* tetragonal Sc2IrRhPt2Zn2 in P-4m2, no. 115: rVV10 DOS within ~0.4 eV of EF 0.398 states/eV per atom
* orthorhombic Y2Ir3AuSi4 in C222, no. 21, Ge_Si center (site 2 of 3), on 1 of 12 sublattice sites: DFT-PBEsol DOS within ~0.4 eV of EF 0.524 states/eV per atom
* rhombohedral W4C3 in R-3m, no. 166, C_i^{×} center, supercell size: 28 atoms: DFT (r2SCAN) DOS within ~0.4 eV of EF 0.448 states/eV per atom
* monoclinic Nb3B4 in C2/m, no. 12, vanadium on the niobium site (7-fold site), on 1 of 15 sublattice sites: r2SCAN+SOC DOS within ~0.4 eV of EF 0.299 states/eV per atom
* Ta3Co in Pm-3n, Au substituting for Co, 1 in 8: MGGAC DOS within ~0.4 eV of EF 0.779 states/eV per atom
* hexagonal RhAl3 in P63/mmc, no. 194, Si_Al center (3-fold site), on 1 of 24 sublattice sites: AM05 DOS within ~0.4 eV of EF 0.262 states/eV per atom
* orthorhombic TaNb12Sb3 in Pmmm, no. 47, Ti_Nb center (site 3 of 5), 8.33% Ti doping: HISS DOS within ~0.4 eV of EF 0.580 states/eV per atom
* tetragonal Sr2AuBi in P4/mmm, no. 123, V_Au^{×} center, supercell size: 32 atoms: r2SCAN+SOC DOS within ~0.4 eV of EF 0.324 states/eV per atom